When C6H2Ga2Cl2O4 (P-1) (+1.6% uniaxial strain along [100]) is calculated with rVV10, the strain energy E<sub>s</sub> is 0.081 meV/atom and the uniaxial stress (tension positive) is 0.131 GPa.
When SiO2 (P6222) (-1.6% uniaxial strain along [0001]) is calculated with LDA, the strain energy E<sub>s</sub> is 1.080 meV/atom and the uniaxial stress (tension positive) is -1.485 GPa.
We ran r2SCAN+D3(BJ) on C<sub>7</sub>H<sub>9</sub>NO<sub>2</sub>S (P1, No. 1) (+1.5% equibiaxial strain in (100)) and found that its strain energy E<sub>s</sub> is 0.333 meV/atom and its mean in-plane normal stress in the tension-positive convention is 0.444 GPa.
When Hg2Cd4S3Se3 (P3m1) (-0.8% biaxial strain in the (0001) plane) is calculated with r2SCAN, the strain energy E<sub>s</sub> is 1.147 meV/atom and the mean in-plane normal stress in the tension-positive convention is -0.724 GPa.